{"compound": "MnZrO3", "space_group": "R3c", "method": "an independent-particle absorption spectrum (r²SCAN, shifted to HSE06's gap)", "computed absorption onset relative to the band gap [eV]": 0.02, "birefringence (λ = 589 nm)": 0.053, "index of refraction n for 589 nm light": 2.10}
{"compound": "TlAc3O6", "space_group": "Cmc21", "method": "an independent-particle absorption spectrum (r²SCAN, shifted to HSE06's gap)", "computed absorption onset relative to the band gap [eV]": 0.20, "birefringence (λ = 589 nm)": 0.137, "index of refraction n for 589 nm light": 2.12}
{"compound": "Sr5Sn2P6", "space_group": "Pbam", "method": "an independent-particle absorption spectrum (r²SCAN, shifted to r²SCAN+rVV10's gap)", "computed absorption onset relative to the band gap [eV]": 0.33}
{"compound": "spinel manganese ferrite", "system": "gap: HSE06, wavelength: 589, thickness: 30", "method": "an independent-particle absorption spectrum (r²SCAN+U, shifted to HSE06's gap)", "computed absorption onset relative to the band gap [eV]": 0.57, "index of refraction n for 589 nm light": 2.58, "birefringence (λ = 589 nm)": 0.000, "expt.": "refractive index = 2.3 (jacobsite, at 589 nm)"}
{"compound": "Fe9O10", "space_group": "P-1", "system": "gap: HSE06, wavelength: 496, thickness: 200", "method": "an independent-particle absorption spectrum (r²SCAN+U, shifted to HSE06's gap)", "computed absorption onset relative to the band gap [eV]": 0.11, "index of refraction n for 496 nm light": 2.10, "birefringence (λ = 496 nm)": 0.719}
{"compound": "Ge4TeS3", "space_group": "P-1", "system": "gap: HSE06, wavelength: 589, thickness: 500", "method": "an independent-particle absorption spectrum (r²SCAN+rVV10, shifted to HSE06's gap)", "computed absorption onset relative to the band gap [eV]": 0.13, "index of refraction n for 589 nm light": 4.59, "birefringence (λ = 589 nm)": 0.516}
{"compound": "antiperovskite Sr3SbN", "system": "gap: G0W0, wavelength: 193, thickness: 500", "method": "an independent-particle absorption spectrum (r²SCAN, shifted to G0W0's gap)", "computed absorption onset relative to the band gap [eV]": 0.05, "index of refraction n for 193 nm light": 0.72, "birefringence (λ = 193 nm)": 0.000}
{"compound": "Sb4Se3S3", "space_group": "Pmc21", "method": "an independent-particle absorption spectrum (r²SCAN, shifted to HSE06's gap)", "computed absorption onset relative to the band gap [eV]": 0.08, "birefringence (λ = 589 nm)": 1.704, "index of refraction n for 589 nm light": 5.23}